Computed values

When C4H2BrIN2 (space group Pnma, no. 62) is calculated with r2SCAN+rVV10, the average partial charge on carbon by Bader partitioning is 0.54 e, the average partial charge on hydrogen by Bader partitioning is 0.13 e, the average partial charge on nitrogen by Bader partitioning is -1.26 e, the average partial charge on iodine by Bader partitioning is 0.17 e and the average partial charge on bromine by Bader partitioning is -0.04 e.
We ran r²SCAN on Mg7Bi (space group P-6m2) and found that its unscreened Drude plasma energy is 5.18 eV, its lowest bare plasma energy over all polarisations is 4.65 eV, its lowest plasmon frequency is 11.39 eV, its −ε′/ε″ (633 nm) is 1.2, its total solar absorptance of an opaque surface is 19 % and its T_vis of a 10 nm film is 16 %.